DFT results

compound; space group; system; method; E_vac − E_CBM [eV]
magnesium boron nitride (Mg₃BN₃); P6₃/m, hexagonal; (0001) face, 4.5 Å thick film; r²SCAN+D4; 2.58